Calculated properties

r2SCAN with HSE06 band edges predicts that H_i in monoclinic O3RbTa (growth conditions giving the lowest defect formation energy) has a midgap formation energy of 0.29 eV.

r2SCAN+rVV10 predicts that the (10-11) surface of RbS2Yb (space group R-3m, rhombohedral) (top layer a half-occupied layer of Rb, then S) has an isotropic part of the surface stress tensor (positive for tension) of 0.5 N/m.